Calculated properties

[r²SCAN+rVV10] Zr/h-BN free-standing monolayer with a pentagon-heptagon grain boundary, tilt angle 21.8°, homoelemental N-N bonds (one Zr atom) (remark: not checked against measurements; the highest hop lies on one face, not in the crossing; assumes that the spin changes freely): through-sheet diffusion barrier from the deepest site = 3.68 eV
[rev-vdW-DF2 on r²SCAN+rVV10 geometries] Mn on free-standing pristine 1L 1H-WSe2 under +6% biaxial strain (tensile) (remark: not checked against measurements; assumes that the spin changes freely): through-sheet diffusion barrier from the deepest site = 1.69 eV
[HSE06+rVV10 on r²SCAN+rVV10 geometries] single Pd atom on free-standing ML 1T-ZrS2 with a top-bottom S vacancy pair at the shortest possible separation (remark: not checked against measurements; the empty opening is metastable): through-sheet diffusion barrier from the deepest site = 1.13 eV
[r²SCAN+rVV10] one strontium atom on an unsupported, defect-free monolayer of 1T-SnS2 (remark: not checked against measurements; at its deepest site an atom of Sn is displaced; a lower state that displaces an atom of the sheet isn't counted): through-sheet diffusion barrier from the deepest site = 2.41 eV
[RPBE on r²SCAN+rVV10 geometries] one Y atom on free-standing monolayer 1T-PtS2 with two S vacancies, one in each face and as close as they can be (remark: not checked against measurements; the empty opening is metastable; leaving the opening costs more; a lower state that displaces an atom of the sheet isn't counted): through-sheet diffusion barrier from the deepest site = 1.54 eV
[r²SCAN+rVV10] Ta single atom on free-standing 1L 1H-MoS2 with three S column vacancies about one ring (remark: not checked against measurements; leaving the opening costs more; at its deepest site the atom has taken the place of one Mo, which it pushed off): through-sheet diffusion barrier from the deepest site = 2.29 eV
[r²SCAN+rVV10] Nb/h-BN free-standing monolayer with a pentagon-heptagon grain boundary, tilt angle 21.8°, homoelemental N-N bonds (one Nb atom) (remark: not checked against measurements; the highest hop lies on one face, not in the crossing): through-sheet diffusion barrier from the deepest site = 3.34 eV
[RPBE on r²SCAN+rVV10 geometries] one Ti atom on free-standing pristine monolayer 1H-MoSe2 (remark: not checked against measurements; the saddle is unconfirmed; the highest hop lies on one face, not in the crossing; assumes that the spin changes freely; a lower state that displaces an atom of the sheet isn't counted): through-sheet diffusion barrier from the deepest site = 0.59 eV
[RPBE on r²SCAN+rVV10 geometries] Sr adatom on free-standing 1H-MoSe2 monolayer with a Mo monovacancy (remark: not checked against measurements; leaving the opening costs more): through-sheet diffusion barrier from the deepest site = 1.41 eV